1. monoclinic CuCo2Ru (C2/m): LDA (remark: not the ground state) near-Fermi-level density of states (DOS, window half-width ≈ 0.2 eV) 1.540 states/eV per atom, ⟨v_F⟩ 2.111 10⁵ m/s, spin polarisation near the Fermi level -7.50 %, highest spin moment of any atom 0.701 μ_B